{"formula": "Hf2TiN3", "sg": "P-3m1", "xc": "PBE", "density of states within about 0.2 eV of the Fermi energy [states/eV per atom]": 0.349}
{"formula": "4H-SnS2", "case": "2D slab, 3 monolayers", "xc": "PBE+D3(BJ)", "CBM depth below vacuum [eV]": 5.33, "experiment": "SnS2 (P-3m1): electron affinity = 4.2 eV"}
{"formula": "(11-20) WZ GaAs surface", "case": "6.0 Å thick layer", "xc": "PBEsol", "mean nearest-neighbour (NN) spacing [Å]": 2.447, "separation of the film's two opposite outermost atomic planes [Å]": 4.456, "minimum interatomic distance [Å]": 2.426}
{"formula": "(110) rock-salt SrTe surface", "sg": "Fm-3m", "case": "11.9 Å thick layer", "xc": "r²SCAN", "ionization potential (IP) [eV]": 4.21}
{"formula": "(11-20) wurtzite AlSb surface", "case": "13.1 Å thick layer", "xc": "WC", "ionization potential (IP) [eV]": 4.80, "experiment": "AlSb (F-43m): ionisation energy = 5.2 eV"}
{"formula": "pyrite-type IrTe2", "case": "neutral missing Ir atom, 24-atom supercell", "xc": "optB88-vdW", "density of states within about 0.4 eV of the Fermi energy [states/eV per atom]": 0.522}
{"formula": "WSi2", "case": "thin film exposing the (001) face, roughly 12 angstroms thick", "xc": "PW91", "work function [eV]": 4.53}
{"formula": "stannite-type Cu2CoSiS4", "case": "neutral Si antisite on the Cu site, 32-atom supercell", "xc": "PBE", "remark": "not the ground state; doubtful", "density of states within about 0.4 eV of the Fermi energy [states/eV per atom]": 0.324}
{"formula": "alpha-cristobalite SiO2", "sg": "P41212", "case": "(001) surface, 6.9 Å film", "xc": "SevenNet-l3i5 (machine-learned potential)", "surface energy per unit area [J/m²]": 1.90, "experiment": "SiO2 (phase not stated): mean surface energy = 0.3 J/m²"}
{"formula": "(010) LuYNi2In surface", "sg": "Amm2", "case": "5.7 Å thick layer", "xc": "PBEsol", "mean nearest-neighbour (NN) spacing [Å]": 2.573, "separation of the film's two opposite outermost atomic planes [Å]": 3.990, "minimum interatomic distance [Å]": 2.423}
{"formula": "NaAgO", "sg": "F-43m", "xc": "PBEsol", "lattice parameter a [Å]": 5.592, "mass density [g cm⁻³]": 5.578, "mean nearest-neighbour (NN) spacing [Å]": 2.421, "minimum interatomic distance [Å]": 2.421}
{"formula": "2H-SiC", "case": "P atom occupying a Si lattice site, 1/18 substitution", "xc": "PBEsol", "energy of substitution [eV]": 2.22}